DFT results

[r2SCAN] Pd impurity at the Σ7 (21-30)[0001] symmetric tilt grain boundary in hexagonal close-packed Ru, solute on the Ru site 0.8 Å away from the interface plane, boundary area of 0.61 nm² per solute atom (remark: this method missed its lab check): energy change on moving the solute from a substitutional site in bulk Ru to the segregation site = -0.20 eV